DFT results

La2PtCu (Pmc2_1, no. 26)
functional: r²SCAN
volume: 25 A^3/atom

Nd5Bi3 (P6_3/mcm, no. 193)
functional: r2SCAN+rVV10
E_f: -1.0 eV/atom

Nb5In2 (C2/m)
functional: r²SCAN
plasma energy ħω_p: 2.77 eV
rms electron group velocity at EF: 2.46 ×10⁵ m/s
λ × ρ0: 17.2 ×10⁻¹⁶ Ω m²
ħω_p,min: 2.25 eV
maximum plasma energy ħω_p: 3.30 eV
resistivity scaling figure of merit ρλ for the best axis: 12.8 ×10⁻¹⁶ Ω m²

Rb2TlPaTe4 (P2/m)
functional: r2SCAN+rVV10
mean Bader atomic volume of rubidium: 30.8 Å³
mean Bader atomic volume of thallium: 32.0 Å³
mean Bader atomic volume of protactinium: 22.9 Å³
mean Bader atomic volume of tellurium: 49.8 Å³